BaPb3S4 (Pm-3m), neutral Pb vacancy, Pb-rich | r2SCAN+rVV10 | energy of formation: 2.59 eV
SrSmInSeS3 (Pnma) | r2SCAN+rVV10 | mean atomic volume: 29.2 A^3/atom
(01-11) PbSiC2 surface (P3m1) | GGA-PBEsol (remark: may be polar) | surface energy per unit area: 0.42 J m-2
MgAl2GeP4 (Pmn2_1) | r²SCAN | shear modulus G: 42 GPa | modulus of elasticity: 107 GPa
(103) ZrBi2 surface (Pnma) | r²SCAN | WF: 4.38 eV
Ba2BeSiO2N2 (C2/m) | r2SCAN+rVV10 | crystal density: 5.49 g/cc | formation energy with respect to competing phases: 29 meV/atom | cohesive energy of the solid: 5.74 eV atom⁻¹
(110) W2Tc3 surface (P4_2/mnm) | r²SCAN | surface energy per unit area: 3.10 J m-2
Li2TiBr2Cl4 (P4_2/mnm) | r²SCAN | crystal density: 2.89 g/cc | formation energy with respect to competing phases: 49 meV/atom | cohesive energy of the solid: 3.51 eV atom⁻¹
Nb3WC4 (Pm-3m) | r2SCAN+rVV10 | magnetic moment per atom: 0.00 μ_B/atom
(11-1) CsAlAs2SeS4 surface (P1) | r²SCAN | surface energy per unit area: 0.30 J m-2
Cu2NiSi (P4/nmm) | r²SCAN | mean atomic volume: 11.2 A^3/atom
Ge3Nb3O14 (P-1) | r²SCAN | bulk modulus B_0: 154 GPa